First-principles data

## free-standing (010)-cut slab of Pbca TiO2 (brookite) containing 3 layers of metal atoms, clean slab, indexed to a 9.2 × 5.4 × 5.1 Å bulk cell
one-shot HSE06 on r2SCAN+rVV10 orbitals and geometries results
remark: not checked against measurements; these methods wrongly put other TiO2 phases below rutile
energy difference ΔE relative to the bulk tetragonal rutile (P42/mnm) phase: 385.3 meV per cation
energy of the parent bulk crystal relative to bulk rutile (P42/mnm): -42.7 meV per cation